Simulation summary

Cd2SeTe (space group P-4m2), +2% biaxial strain in the (001) plane by PBEsol => V/N 31.5 A^3/atom
InAl3N4 (space group P3m1) by PBE0@PBE => calculated E_gap 3.26 eV
K2PbSnIBr5 (space group Pmmm, no. 47) by MACE-MPA-0 (machine-learned potential) => V/N 43.1 A^3/atom
V4CP2 (space group P-62m, no. 189), under uniaxial strain of -3% in the [11-20] direction by PBE => V/N 11.7 A^3/atom
indium gallium aluminum phosphide In3GaAl2P6 (space group P3m1, no. 156) by PBEsol => a-axis length 4.005 Å, length of lattice vector c 19.70 Å, density 3.968 g/cc, ⟨d_NN⟩ 2.425 Å, shortest Al–neighbor distance in the first coordination shell 2.354 Å, largest Al–ligand distance in the first coordination shell 2.423 Å
sodium iron oxide Na2FeO4 (space group Cmcm, no. 63), -0.8% equibiaxial strain in (001) by r2SCAN => total magnetic moment per atom 0.29 μ_B/atom
cubic MgTi2O4, at a pressure of 2.5 GPa by r2SCAN => V/N 10.7 A^3/atom
PbSnO3 (space group Cmcm) by PBE+D3(BJ) => bulk elastic modulus 94 GPa